amorphous ternary oxide containing indium and gallium in a mole ratio of 2 to 1, 108 O atoms, defect-free, quenched sample 4 / DFT-r2SCAN (remark: such values missed their lab check; a learned potential made the glass) / avg. ¹⁷O QCC magnitude (C_Q, all sites): 3.38 MHz / ⟨abs(C_Q)⟩ of ¹⁷O over the 43 sites with 3 metal–O bonds each: 4.58 MHz / ⟨abs(C_Q)⟩ of ¹⁷O over the 65 sites with 4 metal–O bonds each: 2.59 MHz
amorphous Ga-Zn oxide (Ga:Zn = 1:2), 84 O atoms, defect-free, quenched sample 7 / DFT-r2SCAN (remark: such values missed their lab check; a learned potential made the glass) / avg. ¹⁷O QCC magnitude (C_Q, all sites): 3.87 MHz / ⟨abs(C_Q)⟩ of ¹⁷O over the 48 sites with 3 metal–O bonds each: 4.64 MHz / ⟨abs(C_Q)⟩ of ¹⁷O over the 36 sites with 4 metal–O bonds each: 2.84 MHz